First-principles data

According to HSE06, Pb2PoSe (space group P4/mmm) has a calculated energy gap of 0.38 eV.
At the r2SCAN level, Heusler AlHfRh$_2$ shows a calculated energy gap of 0.00 eV.
According to HSE06, YGeSbO$_6$ (space group No. 146) has a calculated energy gap of 5.41 eV.
According to HSE06, BeLiF$_3$ (space group No. 15) has a calculated energy gap of 10.81 eV.
According to HSE06, Bi$_3$SI$_3$ (space group No. 11) has a calculated energy gap of 1.30 eV.
At the r2SCAN level, cubic perovskite Pd$_3$YB shows a calculated energy gap of 0.00 eV.
According to HSE06, RbSeO$_2$F (space group No. 7) has a calculated energy gap of 4.15 eV.
According to HSE06, CuBe2BS4 (space group Pc) has a calculated energy gap of 3.37 eV.